At the r2SCAN level, ZrGeAs in Pnma shows a Zr 4d orbital occupancy per atom of 3.1, a centre of gravity of the occupied Zr 4d states with respect to the Fermi energy of -2.40 eV, a Ge 4s orbital occupancy per atom of 1.4, a centre of gravity of the occupied Ge 4s states with respect to the Fermi energy of -8.39 eV, a Ge 4p orbital occupancy per atom of 2.7 and an As 4s orbital occupancy per atom of 1.6.

According to r2SCAN, PtCoMoV in Pmmm has a V 3d orbital occupancy per atom of 3.9, a centre of gravity of the occupied V 3d states with respect to the Fermi energy of -2.04 eV, a Mo 4d orbital occupancy per atom of 5.4, a centre of gravity of the occupied Mo 4d states with respect to the Fermi energy of -2.76 eV, a Co 3d orbital occupancy per atom of 7.8 and a centre of gravity of the occupied Co 3d states with respect to the Fermi energy of -2.16 eV.